Computed values

| compound | space group | system | functional | remark | result |
|---|---|---|---|---|---|
| Al7BN8 | Cm | interstitial Si, an ordered alloy | DFT-r2SCAN | the guest may have taken a host atom's site | Bader charge of the Si atom (defect charge +4) 3.17 e |
| rock-salt PbSe | Fm-3m | interstitial Si | r2SCAN+rVV10 | - | Bader charge of the Si atom (defect charge +4) 2.13 e; Bader charge of the Si atom (defect charge +2) 1.47 e |